Simulation summary

1. tetragonal AgCu2BiF8 (I-4), neutral antisite silver on the copper sublattice (Ag_Cu) (site 2 of 2), 24-atom cell, from the pure elements: r2SCAN+D3(BJ) (remark: doubtful) formation enthalpy 1.46 eV
2. tetragonal ordered In0.125Ga0.75Al0.125N (P-4m2), neutral antisite indium on the gallium sublattice (In_Ga) (site 1 of 2), 32-atom cell, from the pure elements: PBEsol formation enthalpy 1.50 eV